Relaxed structures from a DFT study of these cases:
- bis(N,N'-diisopropylacetamidinato)cobalt adsorbed on a full inhibitor layer of (dimethylamino)trimethylsilane (bound by SiMe3(NMe2) + H* → SiC3H9* + C2H7N; 2.8 per nm²) on amorphous SiO2 with 4.1 OH per nm²
- the reaction O-H* + Co(iPr-amd)2 → O-Co(iPr-amd)* + HiPr-amd (Co(iPr-amd)2 = bis(N,N'-diisopropylacetamidinato)cobalt) at a full inhibitor layer of (dimethylamino)trimethylsilane (bound by SiMe3(NMe2) + H* → SiC3H9* + C2H7N; 2.8 per nm²) on amorphous SiO2 with 4.1 OH per nm²
- the reaction O-[C3H9Si]* + Co(iPr-amd)2 → O-Co(iPr-amd)* + [C3H9Si]iPr-amd (Co(iPr-amd)2 = bis(N,N'-diisopropylacetamidinato)cobalt) at a full inhibitor layer of (dimethylamino)trimethylsilane (bound by SiMe3(NMe2) + H* → SiC3H9* + C2H7N; 2.8 per nm²) on amorphous SiO2 with 4.1 OH per nm²
- bis(N,N'-diisopropylacetamidinato)cobalt adsorbed on a full inhibitor layer of (dimethylamino)trimethylsilane (bound by SiMe3(NMe2) + H* → SiC3H9* + C2H7N; 2.8 per nm²), less one molecule per cell, on amorphous SiO2 with 4.1 OH per nm²
- the reaction O-H* + Co(iPr-amd)2 → O-Co(iPr-amd)* + HiPr-amd (Co(iPr-amd)2 = bis(N,N'-diisopropylacetamidinato)cobalt) at a full inhibitor layer of (dimethylamino)trimethylsilane (bound by SiMe3(NMe2) + H* → SiC3H9* + C2H7N; 2.8 per nm²), less one molecule per cell, on amorphous SiO2 with 4.1 OH per nm²
- the reaction O-[C3H9Si]* + Co(iPr-amd)2 → O-Co(iPr-amd)* + [C3H9Si]iPr-amd (Co(iPr-amd)2 = bis(N,N'-diisopropylacetamidinato)cobalt) at a full inhibitor layer of (dimethylamino)trimethylsilane (bound by SiMe3(NMe2) + H* → SiC3H9* + C2H7N; 2.8 per nm²), less one molecule per cell, on amorphous SiO2 with 4.1 OH per nm²

They can include metastable forms and reference structures, such as a clean host or a free molecule. Learned potentials proposed many of the starting structures, and made any amorphous part.

A slab (C20CoH60N2O60Si33, net moment 1 μB), relaxed in r2SCAN+rVV10 with the first 34 atoms held:
176
Lattice="12.0481 0 0 -0.1842 12.0409 0 0 0 32.5" pbc="T T F"
H 6.495 8.504 6
H 1.397 2.37 6.221
H 5.891 4.253 6.189
H 11.44 11.547 6.236
O 0.269 11.591 6.618
O 0.771 2.226 6.933
O 8.161 3.645 7.092
H 10.633 4.226 7.212
Si 6.606 3.958 7.436
Si 6.571 8.685 7.449
Si 0.771 0.764 7.654
O 7.192 10.182 7.744
H 2.94 4.14 7.884
Si 9.444 3.98 8.027
O 5.941 2.668 8.148
O 7.549 7.546 8.092
O 5.076 8.57 8.086
O 2.237 0.405 8.21
O 6.488 5.182 8.481
O 9.145 0.083 8.704
O 11.695 0.874 8.784
O 9.067 5.368 8.81
O 3.884 10.753 8.875
O 9.703 2.679 8.951
Si 7.654 6.183 8.968
Si 7.948 10.878 9.001
Si 3.326 0.06 9.347
Si 10.2 1.178 9.301
Si 4.285 9.267 9.312
O 8.806 9.659 9.647
O 2.968 8.441 9.835
O 6.863 11.426 10.101
O 5.329 9.28 10.562
O 2.308 11.819 10.685
Si 3.026 4.292 9.322
O 3.06 5.889 9.443
O 4.475 1.158 9.662
Si 5.365 2.509 9.659
O 4.383 3.734 9.998
O 1.803 3.586 10.122
O 7.341 6.413 10.54
Si 2.869 7.012 10.555
O 6.557 2.622 10.759
O 10.343 1.108 10.91
O 1.413 6.747 11.225
Si 9.172 9.487 11.223
O 10.623 10.103 11.501
O 11.784 3.246 11.595
O 4.137 7.034 11.58
O 9.067 3.194 11.723
Si 1.354 3.304 11.656
O 9.033 7.962 11.698
Si 7.09 11.5 11.717
Si 10.469 2.375 11.93
Si 4.998 8.386 11.919
Si 7.627 2.477 11.962
Si 7.721 7.04 11.979
Si 1.971 0.292 12.112
O 7.917 0.887 12.095
O 8.122 10.339 12.107
O 2.029 1.922 12.203
O 0.254 11.925 12.345
O 6.438 7.938 12.505
O 1.831 4.564 12.592
Si 1.217 6.077 12.693
O 5.836 11.315 12.73
Si 11.334 10.723 12.809
O 4.052 9.229 12.923
O 8.057 5.982 13.142
O 2.676 11.545 13.202
O 11.779 5.927 13.316
O 0.194 9.49 13.333
O 7.112 2.945 13.427
O 10.645 1.902 13.459
O 1.886 7.228 13.644
Si 3.314 10.254 13.939
O 10.274 11.369 13.877
H 4.147 2.764 14.23
H 4.764 4.423 14.316
Si 1.048 8.494 14.279
H 7.737 8.542 14.332
Si 5.827 11.435 14.369
Si 10.15 0.807 14.543
H 1.399 1.048 14.672
Si 8.392 6.375 14.722
O 6.055 0.953 14.759
Si 7.231 2.063 14.789
O 8.422 8.014 14.753
O 2.231 9.453 14.848
O 8.623 1.249 14.913
C 4.257 3.634 14.879
Si 11.478 6.243 14.901
O 4.422 10.861 14.933
H 3.251 3.993 15.118
O 9.928 5.997 15.119
O 6.995 10.601 15.086
O -0.069 7.789 15.221
H 5.592 8.227 15.337
C 1.639 1.135 15.732
O 7.457 5.62 15.744
H 2.611 0.671 15.894
O 10.925 0.89 15.941
H 1.725 2.205 15.936
O 0.312 5.332 15.911
H 11.715 10.109 15.973
O 6.839 2.999 16.08
H 3.011 6.681 16.349
C 5.908 8.317 16.381
Si 5.179 3.29 16.451
H 6.444 7.399 16.611
Si 6.906 9.88 16.606
Si 0.252 0.404 16.726
H 9.254 9.036 16.74
H 4.533 0.915 16.908
C 0.078 10.592 16.858
H 9.127 10.788 16.877
H 2.044 8.017 16.971
H 4.999 8.368 16.983
H 1.085 10.209 17.031
H 5.308 5.692 17.126
Co 7.792 4.565 17.244
C 2.356 6.991 17.167
C 8.675 9.841 17.19
Si 0.885 5.864 17.389
C 4.558 1.855 17.452
H 7.823 1.351 17.563
C 4.987 4.753 17.573
H 4.867 10.884 17.615
H 11.497 10.284 17.697
H 9.545 1.587 17.792
H 3.547 2.076 17.806
H 1.831 3.586 17.805
H 3.91 4.824 17.755
H 11.308 7.7 17.805
C 5.937 10.907 17.827
H 6.257 11.943 17.895
H 2.958 7.006 18.079
C 8.619 1.32 18.302
H 5.188 1.724 18.337
H 10.669 6.14 18.349
C 11.572 6.757 18.29
H 7.817 7.729 18.259
H 8.758 9.787 18.277
C 1.354 4.37 18.394
C 0.2 1.066 18.46
H 11.908 2.098 18.478
H 5.464 4.627 18.546
H 8.706 0.301 18.679
N 8.03 5.793 18.782
H 6.085 10.461 18.816
H 1.192 1.031 18.919
N 8.278 3.632 18.855
H 0.461 3.945 18.854
H 5.531 6.982 18.866
H 11.571 0.475 19.079
H 2.035 4.649 19.203
C 7.68 7.154 19.175
H 11.893 6.985 19.311
C 8.35 2.296 19.43
C 8.057 4.74 19.578
C 6.225 7.354 19.615
H 6.031 8.42 19.753
H 7.387 2.033 19.903
H 9.676 7.655 19.866
H 10.392 2.562 20.084
C 8.646 7.742 20.206
H 8.42 8.802 20.35
C 9.457 2.164 20.482
H 6.001 6.861 20.562
H 9.614 1.11 20.72
C 7.809 4.736 21.059
H 8.558 7.258 21.179
H 9.234 2.681 21.412
H 7.324 3.808 21.359
H 7.187 5.571 21.359
H 8.753 4.811 21.601

A slab (C20CoH60N2O60Si33, net moment 3 μB), relaxed in r2SCAN+rVV10 with the first 34 atoms held:
176
Lattice="12.0481 0 0 -0.1842 12.0409 0 0 0 32.5" pbc="T T F"
H 6.495 8.504 6
H 1.397 2.37 6.221
H 5.891 4.253 6.189
H 11.44 11.547 6.236
O 0.269 11.591 6.618
O 0.771 2.226 6.933
O 8.161 3.645 7.092
H 10.633 4.226 7.212
Si 6.606 3.958 7.436
Si 6.571 8.685 7.449
Si 0.771 0.764 7.654
O 7.192 10.182 7.744
H 2.94 4.14 7.884
Si 9.444 3.98 8.027
O 5.941 2.668 8.148
O 7.549 7.546 8.092
O 5.076 8.57 8.086
O 2.237 0.405 8.21
O 6.488 5.182 8.481
O 9.145 0.083 8.704
O 11.695 0.874 8.784
O 9.067 5.368 8.81
O 3.884 10.753 8.875
O 9.703 2.679 8.951
Si 7.654 6.183 8.968
Si 7.948 10.878 9.001
Si 3.326 0.06 9.347
Si 10.2 1.178 9.301
Si 4.285 9.267 9.312
O 8.806 9.659 9.647
O 2.968 8.441 9.835
O 6.863 11.426 10.101
O 5.329 9.28 10.562
O 2.308 11.819 10.685
Si 3.018 4.291 9.323
O 3.045 5.888 9.444
O 4.475 1.158 9.661
Si 5.363 2.511 9.661
O 4.377 3.734 9.996
O 1.794 3.584 10.121
O 7.337 6.418 10.536
Si 2.866 7.012 10.557
O 6.548 2.624 10.77
O 10.34 1.109 10.912
O 1.414 6.751 11.241
Si 9.183 9.495 11.22
O 10.631 10.114 11.503
O 11.782 3.239 11.613
O 4.142 7.028 11.574
O 9.057 3.191 11.732
Si 1.353 3.3 11.658
O 9.043 7.967 11.684
Si 7.091 11.496 11.716
Si 10.459 2.371 11.938
Si 5 8.382 11.915
Si 7.616 2.476 11.978
Si 7.727 7.053 11.966
Si 1.982 0.291 12.117
O 7.905 0.884 12.104
O 8.132 10.342 12.105
O 2.038 1.922 12.199
O 0.264 11.927 12.362
O 6.442 7.94 12.502
O 1.837 4.559 12.591
Si 1.227 6.072 12.707
O 5.839 11.286 12.726
Si 11.337 10.728 12.818
O 4.044 9.219 12.913
O 8.082 5.995 13.123
O 2.695 11.55 13.207
O 0.195 9.487 13.334
O 7.105 2.938 13.447
O 11.799 5.911 13.354
O 10.622 1.898 13.469
O 1.894 7.226 13.655
Si 3.326 10.249 13.935
O 10.275 11.369 13.889
H 4.133 2.893 14.253
Si 1.057 8.498 14.28
H 7.753 8.595 14.321
H 4.781 4.536 14.388
Si 5.842 11.41 14.365
Si 10.132 0.805 14.559
H 1.307 1.205 14.593
O 6.041 0.928 14.744
Si 8.413 6.42 14.686
O 8.444 8.054 14.717
Si 7.204 2.052 14.813
O 2.241 9.455 14.844
O 8.605 1.241 14.941
C 4.256 3.742 14.928
Si 11.491 6.256 14.931
O 4.446 10.822 14.936
O 9.933 6.03 15.128
O 7.031 10.587 15.066
H 3.255 4.111 15.174
O -0.055 7.801 15.234
C 1.608 1.238 15.641
H 5.545 8.295 15.581
H 2.595 0.786 15.723
O 7.47 5.674 15.712
H 1.691 2.298 15.897
H 11.78 10.138 15.94
O 10.915 0.894 15.954
O 0.289 5.36 15.983
O 6.796 2.963 16.101
H 2.987 6.709 16.411
Si 5.178 3.32 16.482
C 6.005 8.396 16.569
H 9.38 9.153 16.625
Si 7.022 9.963 16.63
Si 0.288 0.444 16.679
H 6.577 7.486 16.734
C 0.161 10.633 16.809
H 4.447 0.966 16.869
H 2.034 8.07 17.002
H 1.181 10.275 16.954
H 9.237 10.884 16.952
H 5.394 5.715 17.242
C 2.331 7.044 17.219
C 8.801 9.901 17.164
H 5.19 8.445 17.294
C 4.474 1.89 17.441
Co 7.868 4.934 17.365
Si 0.857 5.923 17.454
H 5.067 11.115 17.649
C 5.068 4.76 17.655
H 11.612 10.319 17.668
H 6.692 0.097 17.76
H 7.992 1.728 17.791
H 9.719 2.048 17.792
H 3.456 2.125 17.762
H 11.218 7.718 17.819
C 6.145 11.112 17.807
H 1.873 3.686 17.884
H 3.999 4.857 17.869
H 2.929 7.067 18.134
H 8.901 9.732 18.239
H 5.069 1.716 18.342
C 11.529 6.813 18.346
C 0.314 1.067 18.426
C 8.881 1.741 18.418
H 0.07 2.123 18.489
C 1.361 4.45 18.47
H 10.652 6.17 18.466
H 5.559 4.586 18.614
H 7.435 8.08 18.643
H 9.072 0.728 18.778
H 6.327 10.75 18.825
H 1.311 0.928 18.853
H 0.485 3.991 18.927
H 11.653 0.514 19.044
N 8.425 4.025 19.017
N 7.816 6.139 19.034
H 2.027 4.755 19.282
H 5.278 7.043 19.276
H 11.863 7.108 19.346
C 7.393 7.444 19.527
C 8.701 2.708 19.573
C 8.063 5.073 19.774
H 10.787 3.123 19.917
C 5.941 7.494 20.013
H 7.84 2.37 20.174
H 9.389 7.988 20.165
H 5.636 8.534 20.156
C 9.943 2.706 20.466
C 8.364 8.063 20.533
H 8.125 9.121 20.669
H 10.199 1.686 20.759
H 5.795 6.977 20.963
C 7.899 4.99 21.265
H 9.81 3.292 21.374
H 8.313 7.589 21.514
H 7.63 3.979 21.569
H 7.136 5.677 21.615
H 8.835 5.25 21.762

A slab (C12H44O60Si33), relaxed in r2SCAN+rVV10 with the first 34 atoms held:
149
Lattice="12.0481 0 0 -0.1842 12.0409 0 0 0 27.5" pbc="T T F"
H 6.495 8.504 6
H 1.397 2.37 6.221
H 5.891 4.253 6.189
H 11.44 11.547 6.235
O 0.269 11.591 6.618
O 0.771 2.226 6.933
O 8.161 3.645 7.092
H 10.633 4.226 7.212
Si 6.606 3.958 7.436
Si 6.571 8.685 7.449
Si 0.771 0.764 7.654
O 7.192 10.182 7.743
H 2.94 4.14 7.884
Si 9.444 3.98 8.027
O 5.941 2.668 8.148
O 7.549 7.546 8.092
O 5.076 8.57 8.086
O 2.237 0.405 8.21
O 6.488 5.182 8.481
O 9.145 0.083 8.704
O 11.695 0.874 8.784
O 9.067 5.368 8.81
O 3.884 10.753 8.875
O 9.703 2.679 8.951
Si 7.654 6.183 8.968
Si 7.948 10.878 9
Si 3.326 0.06 9.347
Si 10.2 1.178 9.301
Si 4.285 9.267 9.312
O 8.806 9.659 9.647
O 2.968 8.441 9.835
O 6.863 11.426 10.101
O 5.329 9.28 10.562
O 2.308 11.819 10.685
Si 3.01 4.309 9.335
O 3.002 5.901 9.493
O 4.471 1.165 9.664
Si 5.359 2.518 9.659
O 4.378 3.746 9.99
O 1.795 3.618 10.159
O 7.351 6.453 10.535
Si 2.844 7.035 10.605
O 6.559 2.637 10.759
O 10.34 1.074 10.9
Si 9.223 9.494 11.207
O 1.412 6.799 11.343
O 10.701 10.066 11.427
O 11.769 3.243 11.606
O 4.133 7.049 11.603
Si 1.341 3.336 11.691
O 9.051 7.983 11.731
Si 7.115 11.473 11.709
O 9.082 3.164 11.788
Si 10.491 2.316 11.924
Si 4.988 8.409 11.93
Si 7.613 2.447 11.971
Si 7.71 7.097 11.977
Si 2.015 0.324 12.126
O 7.918 0.871 12.076
O 8.202 10.369 12.087
O 2.037 1.956 12.212
O 0.304 11.923 12.349
O 6.43 7.963 12.514
O 1.751 4.593 12.662
Si 11.41 10.678 12.744
O 5.882 11.237 12.723
Si 1.211 6.133 12.823
O 4.001 9.269 12.883
O 8.062 6 13.093
O 0.317 9.457 13.214
O 2.761 11.655 13.244
O 10.68 1.803 13.426
O 7.11 2.885 13.445
O 11.794 6.055 13.528
H 9.431 3.839 13.609
O 1.944 7.255 13.766
O 10.295 11.255 13.79
Si 3.376 10.323 13.945
H 4.336 3.24 14.312
Si 1.141 8.59 14.301
Si 5.944 11.336 14.367
Si 10.199 0.676 14.489
O 9.44 4.217 14.496
Si 8.676 5.652 14.556
O 6.129 0.856 14.747
H 4.993 4.843 14.676
Si 7.288 1.975 14.805
O 8.686 1.149 14.891
H 0.374 3.248 14.931
O 2.269 9.585 14.876
O 4.544 10.775 14.944
Si 11.382 6.582 15.042
O 9.78 6.758 15.015
O 7.161 10.517 14.998
C 4.451 3.992 15.097
H 1.597 1.996 15.213
O 0.015 8.049 15.321
H 3.446 4.328 15.363
C 0.929 2.711 15.703
O 7.535 5.604 15.691
O 11.086 0.67 15.815
H 7.384 4.691 15.989
H 9.583 8.963 15.988
O 6.912 2.899 16.083
H 1.545 3.441 16.224
O 11.952 5.658 16.236
H 6.586 7.706 16.234
H 2.911 6.352 16.411
H 4.295 1.033 16.555
Si 5.332 3.302 16.584
Si 7.432 10.019 16.575
H 9.844 10.564 16.692
Si 11.796 1.793 16.813
H 5.304 8.799 16.78
C 9.237 9.657 16.753
H 2.299 7.941 16.873
C 6.358 8.538 16.902
H 9.454 2.41 17.246
H 10.452 3.857 17.197
C 2.381 6.902 17.193
C 4.423 1.838 17.28
H 7.68 0.282 17.524
C 10.418 2.825 17.548
H 3.427 2.173 17.587
H 5.898 5.524 17.576
Si 0.735 6.134 17.619
H 5.872 11.626 17.633
H 1.424 0.191 17.669
H 9.419 9.198 17.728
C 6.937 11.404 17.722
C 5.531 4.562 17.937
H 6.499 8.181 17.926
H 11.54 8.239 17.982
C 0.643 0.811 18.114
H 3.019 6.891 18.082
H 4.919 1.437 18.166
H 1.82 3.975 18.274
H 4.56 4.729 18.41
H 11.998 0.151 18.642
H 10.443 2.827 18.64
C 11.71 7.328 18.559
H 6.215 4.198 18.708
C 1.087 4.66 18.704
H 10.737 6.886 18.791
H 7.127 11.117 18.759
H 1.113 1.462 18.856
H 0.195 4.092 18.963
H 0.135 7.61 19.503
H 1.515 5.043 19.636

A slab (C28CoH78N4O60Si33, net moment 3 μB), relaxed in r2SCAN+rVV10 with the first 34 atoms held:
204
Lattice="12.0481 0 0 -0.1842 12.0409 0 0 0 32.5" pbc="T T F"
H 6.495 8.504 6
H 1.397 2.37 6.221
H 5.891 4.253 6.189
H 11.44 11.547 6.236
O 0.269 11.591 6.618
O 0.771 2.226 6.933
O 8.161 3.645 7.092
H 10.633 4.226 7.212
Si 6.606 3.958 7.436
Si 6.571 8.685 7.449
Si 0.771 0.764 7.654
O 7.192 10.182 7.744
H 2.94 4.14 7.884
Si 9.444 3.98 8.027
O 5.941 2.668 8.148
O 7.549 7.546 8.092
O 5.076 8.57 8.086
O 2.237 0.405 8.21
O 6.488 5.182 8.481
O 9.145 0.083 8.704
O 11.695 0.874 8.784
O 9.067 5.368 8.81
O 3.884 10.753 8.875
O 9.703 2.679 8.951
Si 7.654 6.183 8.968
Si 7.948 10.878 9.001
Si 3.326 0.06 9.347
Si 10.2 1.178 9.301
Si 4.285 9.267 9.312
O 8.806 9.659 9.647
O 2.968 8.441 9.835
O 6.863 11.426 10.101
O 5.329 9.28 10.562
O 2.308 11.819 10.685
Si 3.019 4.311 9.332
O 3.057 5.903 9.504
O 4.48 1.156 9.661
Si 5.377 2.506 9.694
O 4.371 3.726 9.995
O 1.764 3.66 10.134
O 7.295 6.462 10.514
Si 2.856 7.039 10.604
O 10.336 1.091 10.894
O 6.48 2.598 10.92
Si 9.183 9.44 11.207
O 1.415 6.81 11.315
O 10.689 9.956 11.368
O 11.716 3.281 11.594
O 4.105 7.086 11.649
O 9.017 3.164 11.743
Si 1.286 3.369 11.654
O 9.006 7.932 11.743
Si 7.117 11.47 11.718
Si 10.431 2.354 11.901
Si 4.974 8.442 11.944
Si 7.657 7.051 11.971
Si 1.935 0.362 12.068
O 7.976 0.834 12.076
Si 7.614 2.402 12.095
O 8.174 10.327 12.094
O 1.975 1.984 12.165
O 0.219 11.952 12.178
O 6.411 7.964 12.516
O 1.727 4.603 12.642
Si 11.478 10.615 12.598
Si 1.199 6.141 12.784
O 5.885 11.329 12.763
O 4.004 9.358 12.879
O 7.936 5.867 13.02
O 0.534 9.48 12.959
O 2.598 11.694 13.237
O 10.612 1.774 13.391
O 11.756 6.122 13.406
O 7.347 2.703 13.687
O 10.42 11.108 13.732
O 1.936 7.227 13.773
Si 3.284 10.396 13.908
H 9.643 3.392 14.16
Si 1.138 8.607 14.177
O 9.846 4.32 14.283
Si 10.381 0.533 14.42
Si 8.716 5.477 14.394
Si 5.879 11.309 14.412
H 0.435 3.179 14.646
O 9.645 6.768 14.782
H 5.847 6.937 14.767
H 1.936 2.274 14.887
Si 11.247 6.693 14.86
O 2.236 9.578 14.855
O 4.371 11 14.904
O 6.355 0.714 15.026
O 8.895 0.804 14.982
H 4.369 7.896 14.988
O 6.782 10.122 15.006
Si 7.571 1.781 15.082
O 11.898 8.192 15.058
H 4.027 3.359 15.249
C 1.141 2.82 15.402
H 5.587 4.136 15.49
C 5.306 7.587 15.453
O 11.493 0.605 15.568
O 7.652 5.157 15.553
H 1.569 3.712 15.859
C 4.59 4.028 15.908
H 7.661 4.223 15.916
H 4.104 5.003 15.863
H 8.742 8.652 16.098
Si 6.328 8.981 16.138
O 11.779 5.904 16.171
H 5.032 6.98 16.322
O 7.558 2.658 16.41
Si 0.169 1.722 16.548
H 7.931 7.198 16.636
H 4.063 1.054 16.689
C 7.941 8.281 16.738
H 2.692 6.222 16.833
H 2.274 7.93 16.76
H 10.786 3.683 16.989
H 4.224 9.797 17.123
H 1.922 0.085 17.15
H 9.92 2.175 17.286
H 6.334 5.353 17.314
C 2.139 7.014 17.338
H 5.665 1.047 17.368
C 10.879 2.683 17.417
H 11.708 9.001 17.438
H 9.629 10.188 17.39
C 4.651 1.413 17.539
C 5.261 9.778 17.463
H 10.202 11.834 17.538
Si 4.537 3.268 17.598
Si 0.335 6.597 17.566
H 7.703 11.475 17.638
C 1.191 0.675 17.709
H 5.548 10.807 17.682
H 2.104 3.458 17.792
H 8.191 8.527 17.766
H 10.392 7.992 18.035
H 8.473 4.423 18.062
C 11.473 8.141 18.064
C 9.714 11.027 18.076
H 0.349 12.013 18.226
H 2.604 7.189 18.314
H 4.259 0.949 18.442
C 2.935 3.725 18.442
C 6.472 5.239 18.389
H 8.421 6.149 18.353
H 5.296 9.217 18.399
H 1.727 1.252 18.463
H 11.037 2.785 18.492
C 8.333 11.48 18.535
Co 7.387 2.376 18.594
H 2.86 4.795 18.631
C 7.973 5.2 18.649
H 6.34 7.338 18.626
N 5.855 3.903 18.701
H 0.472 4.421 18.828
C 0.03 5.404 18.949
H 4.787 6.552 18.868
H 10.358 10.711 18.897
N 8.46 0.812 19.012
H 10.998 5.269 19.037
C 5.859 6.461 19.057
H 11.74 8.388 19.097
H 7.664 9.505 19.191
H 2.785 3.202 19.389
C 7.685 10.532 19.551
H 8.191 5.022 19.699
H 6.654 10.834 19.737
H 0.391 5.829 19.89
C 5.514 3.524 20.041
C 9.124 1.285 20.074
H 6.041 6.491 20.132
H 11.157 0.714 20.282
N 5.883 2.332 20.317
N 8.786 2.524 20.382
H 4.214 5.202 20.412
H 4.453 0.05 20.512
H 8.215 10.534 20.504
C 10.208 0.519 20.789
H 3.402 1.437 20.82
H 9.866 11.488 20.773
H 10.46 4.736 20.939
C 4.722 4.416 20.955
H 11.327 3.21 21.064
C 4.207 0.829 21.236
H 6.869 0.056 21.383
C 5.447 1.667 21.548
H 3.973 3.834 21.49
C 10.568 3.834 21.538
C 9.229 3.108 21.642
H 8.017 4.923 21.59
H 5.377 4.876 21.7
H 10.321 0.838 21.824
H 3.842 0.349 22.146
C 6.546 0.785 22.121
C 8.182 4.055 22.23
H 5.183 2.412 22.308
H 7.413 1.366 22.427
H 9.352 2.312 22.39
H 7.228 3.55 22.374
H 10.926 4.126 22.529
H 6.16 0.253 22.993
H 8.523 4.423 23.2

A slab (C17CoH52N2O60Si32, net moment 1 μB), relaxed in r2SCAN+rVV10 with the first 34 atoms held:
164
Lattice="12.0481 0 0 -0.1842 12.0409 0 0 0 32.5" pbc="T T F"
H 6.495 8.504 6
H 1.397 2.37 6.221
H 5.891 4.253 6.189
H 11.44 11.547 6.236
O 0.269 11.591 6.618
O 0.771 2.226 6.933
O 8.161 3.645 7.092
H 10.633 4.226 7.212
Si 6.606 3.958 7.436
Si 6.571 8.685 7.449
Si 0.771 0.764 7.654
O 7.192 10.182 7.744
H 2.94 4.14 7.884
Si 9.444 3.98 8.027
O 5.941 2.668 8.148
O 7.549 7.546 8.092
O 5.076 8.57 8.086
O 2.237 0.405 8.21
O 6.488 5.182 8.481
O 9.145 0.083 8.704
O 11.695 0.874 8.784
O 9.067 5.368 8.81
O 3.884 10.753 8.875
O 9.703 2.679 8.951
Si 7.654 6.183 8.968
Si 7.948 10.878 9.001
Si 3.326 0.06 9.347
Si 10.2 1.178 9.301
Si 4.285 9.267 9.312
O 8.806 9.659 9.647
O 2.968 8.441 9.835
O 6.863 11.426 10.101
O 5.329 9.28 10.562
O 2.308 11.819 10.685
Si 3.021 4.303 9.33
O 3.05 5.898 9.469
O 4.476 1.158 9.661
Si 5.366 2.51 9.659
O 4.378 3.732 9.996
O 1.791 3.63 10.147
O 7.376 6.419 10.557
Si 2.856 7.026 10.577
O 6.574 2.634 10.743
O 10.346 1.066 10.898
Si 9.18 9.497 11.223
O 1.401 6.789 11.26
O 10.645 10.083 11.475
O 11.754 3.233 11.584
O 4.12 7.051 11.606
Si 1.32 3.334 11.671
O 9.04 7.979 11.744
Si 7.088 11.492 11.714
O 9.091 3.147 11.81
Si 10.501 2.287 11.945
Si 4.984 8.406 11.926
O 7.959 0.866 12.024
Si 7.611 2.431 11.969
Si 7.711 7.085 11.998
Si 1.979 0.325 12.107
O 8.125 10.338 12.103
O 2.013 1.956 12.201
O 0.271 11.919 12.311
O 6.419 7.944 12.504
O 1.715 4.601 12.637
Si 1.174 6.142 12.734
O 5.836 11.377 12.73
Si 11.394 10.685 12.771
O 4.034 9.281 12.897
O 8.047 6.062 13.204
O 0.306 9.462 13.226
O 2.694 11.623 13.219
O 10.736 1.766 13.439
O 7.073 2.87 13.421
H 9.357 3.844 13.406
O 11.727 6.136 13.372
O 1.921 7.243 13.694
Si 3.348 10.326 13.93
O 10.354 11.252 13.889
O 9.526 4.174 14.303
Si 1.132 8.564 14.28
Si 5.858 11.464 14.382
Si 10.18 0.695 14.529
Si 8.78 5.573 14.567
O 8.627 1.068 14.75
Si 7.296 2.02 14.838
O 6.076 0.949 14.854
O 2.277 9.536 14.862
O 4.455 10.88 14.934
H 3.433 5.654 15.027
Si 11.492 6.484 14.974
H 6.472 7.538 15.027
O 7.011 10.543 15
H 1.878 0.642 15.203
H 2.878 3.982 15.175
O 9.89 6.582 15.173
O 0.033 7.976 15.308
H 6.961 4.825 15.564
H 1.411 2.264 15.705
C 3.104 4.891 15.735
H 5.018 8.28 15.692
O 7.699 5.421 15.808
O 10.897 0.808 15.949
O 0.248 5.455 15.911
C 6.059 8.019 15.911
C 1.626 1.256 16.071
O 7.164 2.982 16.072
H 9.325 8.902 16.169
H 3.951 4.662 16.392
Si 6.946 9.592 16.365
H -0.091 10.191 16.363
H 2.519 1.301 16.698
H 6.05 7.291 16.723
H 2.48 7.847 16.722
Si 1.679 5.469 16.789
Si 0.141 0.558 16.948
C 8.726 9.48 16.875
H 9.126 10.499 16.883
Co 8.178 3.988 17.236
C 0.142 10.771 17.256
C 2.059 7.168 17.465
H 4.85 10.285 17.476
H 10.087 6.976 17.602
H 1.161 10.516 17.559
C 5.913 10.397 17.7
H 6.118 11.462 17.806
H 7.332 1.17 17.872
H 1.494 3.268 17.883
H 1.185 7.654 17.902
H 8.864 9.058 17.87
H 11.508 10.429 18.039
C 1.478 4.302 18.219
H 2.81 7.055 18.254
H 11.359 2.388 18.403
H 7.615 6.982 18.384
C 11.823 1.413 18.562
N 8.418 2.7 18.593
H 11.306 6.234 18.643
C 10.378 6.805 18.638
N 9.071 4.751 18.735
H 6.107 9.918 18.664
H 0.551 4.457 18.773
H 9.215 0.062 18.862
C 7.617 1.518 18.868
H 2.314 4.437 18.912
H 5.783 2.635 19.096
H 10.562 7.774 19.106
H 11.135 0.812 19.158
H 0.684 1.553 19.151
C 8.791 3.645 19.44
C 9.284 6.042 19.368
C 7.974 6.828 19.404
C 8.412 0.389 19.522
H 5.677 0.957 19.647
C 6.322 1.838 19.613
H 7.572 11.577 19.706
H 8.111 7.804 19.875
H 7.205 6.281 19.954
H 9.616 5.876 20.401
H 8.852 0.684 20.476
H 6.508 2.156 20.642
C 8.893 3.543 20.931
H 8.684 2.536 21.273
H 9.9 3.818 21.253
H 8.195 4.23 21.415

A molecule (C11H26N2Si), relaxed in r2SCAN+rVV10:
40
C11H26N2Si
Si -0.839 -0.368 -2.132
C -0.995 -2.235 -2.082
H -0.116 -2.689 -1.618
H -1.877 -2.594 -1.553
H -1.055 -2.609 -3.107
C -2.499 0.431 -2.463
H -3.241 0.221 -1.69
H -2.906 0.084 -3.416
H -2.39 1.516 -2.526
C 0.267 0.029 -3.59
H 0.299 1.089 -3.843
H -0.134 -0.496 -4.462
H 1.292 -0.316 -3.444
C 2.343 0.888 -0.726
C 0.891 1.355 -0.81
C 0.611 2.534 0.118
N -0.104 0.261 -0.654
C -0.283 -0.3 0.604
C -1.565 -1.085 0.806
N 0.581 -0.104 1.527
C 0.377 -0.627 2.863
C -0.143 0.487 3.77
C 1.71 -1.162 3.375
H 3.006 1.695 -1.046
H 2.514 0.03 -1.379
H 2.592 0.602 0.293
H 0.732 1.726 -1.825
H 1.237 3.379 -0.177
H -0.434 2.842 0.044
H 0.83 2.281 1.152
H -2.274 -0.938 -0.003
H -1.37 -2.155 0.903
H -2.048 -0.758 1.726
H -0.345 -1.457 2.888
H -0.27 0.133 4.795
H 0.567 1.318 3.775
H -1.102 0.869 3.413
H 2.452 -0.361 3.383
H 1.61 -1.559 4.387
H 2.079 -1.957 2.725
